Q: What does r²SCAN give for CuAl2O4 in I41/amd, No. 141 (at 300 K)?
A: The frequency below which heat is carried in 100 nm grains (50%) is 153 cm-1 and the frequency below which heat is carried in 100 nm grains (90%) is 441 cm-1.

Task: estimate the r2SCAN+rVV10 result for SbOF3 in P-1, No. 2.
Answer: rms displacement along one axis at 0 K (Sb) 0.037 Å, rms displacement along one axis at 0 K (O) 0.062 Å and rms displacement along one axis at 0 K (F) 0.068 Å

Task: estimate the r2SCAN+rVV10 and r2SCAN result for BiScSe3 in R3m, No. 160.
Answer: strongest infrared line 202 cm-1, strongest infrared line's intensity 1103 km/mol, total infrared intensity 2255 km/mol and highest polar longitudinal frequency 279 cm-1

Task: estimate the r²SCAN result for Tb(OH)2Cl in P21/m (remark: without LO-TO splitting).
Answer: highest zone-center phonon 3726 cm-1

Q: What does r²SCAN give for As 3d in chalcopyrite CdGeAs2 in I-42d, No. 122 (reference: arsenic, in space group 166)?
A: The binding energy from the valence band top is 40.59 eV, the binding energy shift is -1.11 eV, the initial state part of the shift is -1.25 eV and the screening part of the shift is 0.15 eV.

Q: What does r2SCAN+U give for Ca2Cr2O7 in P-1, No. 2 (remark: may be too low, without LO-TO splitting)?
A: The highest phonon frequency is 964 cm-1.

Task: estimate the r²SCAN result for AgAsTeO6 in P-31c, No. 163.
Answer: nearest neighbours (As–O) 1.85 Å, nearest neighbours (Te–O) 1.94 Å and nearest neighbours (Ag–O) 2.48 Å

Task: estimate the r²SCAN result for half-Heusler TaRuSb.
Answer: static dielectric constant 29.7